transition-state theory on r2SCAN+rVV10 (no better than guessing on published processes) predicts that the initial uptake of RuO4 with no inhibitor on pristine Ru(0001) compared to β-Si3N4(0001) bearing OH (6.0 nm⁻²) and NH (6.0 nm⁻²) (partial pressure of the precursor: 10 Pa) (remark: this method missed its lab check on sticking probabilities; first steps on ideal surfaces, not a film's selectivity; the limits are for a further step that takes 1 s or no time; the slab has a lower form; this approach missed its lab check on selectivity; uptake on Ru(0001) may be too high) has a lower limit of log10 of the uptake rate on Ru(0001) over that on hydroxylated Si3N4 (150 °C) of 12.8, a lower limit of log10 of the uptake rate on Ru(0001) over that on hydroxylated Si3N4 (250 °C) of 11.0, a lower limit of log10 of the uptake rate on Ru(0001) over that on hydroxylated Si3N4 (350 °C) of 9.7, a upper limit of log10 of the uptake rate on Ru(0001) over that on hydroxylated Si3N4 (150 °C) of 23.3, a upper limit of log10 of the uptake rate on Ru(0001) over that on hydroxylated Si3N4 (250 °C) of 22.0 and a upper limit of log10 of the uptake rate on Ru(0001) over that on hydroxylated Si3N4 (350 °C) of 21.0.